Computed values

NbAu2Zn3 (P4/mmm, #123) | r2SCAN+rVV10 | formation energy from the elements -0.2 eV/atom
TaW (Pmm2, #25) | HSE06 hybrid DFT (remark: doubtful: it includes the strain energy of another functional's geometry) | formation energy from the elements 0.1 eV/atom
Rb4AuI3 (Cmmm, #65) | TASK (remark: doubtful) | harmonic average of the effective mass of holes over crystal directions 7.320 m0
InGa4N2As3 (R3m, #160) | DFT-LDA (remark: doubtful: it includes the strain energy of another functional's geometry) | formation energy from the elements -0.2 eV/atom
TaBSe (R-3m) | DFT-LDA | cell volume per atom 14 Å³/atom
ordered Al0.5Ga0.5N (R3m, #160) | DFT (PBEsol) | crystal density 4.737 g/cm3 | mean nearest-neighbour distance 1.910 angstrom | lattice parameter along the a axis 3.139 angstrom | unit cell dimension c 30.75 angstrom | average distance from the Al site to its 4 nearest neighbors 1.907 angstrom
La2ZnO4 (I4/mmm, #139) | vdW-DF2 | conduction-band effective mass 0.29 m0
ordered In0.2Ga0.8P (I-4m2, #119) | HSE06 hybrid DFT | calculated lowest direct band-gap energy E_dir 2.154 eV | harmonic average of the effective mass of holes over crystal directions 0.242 m0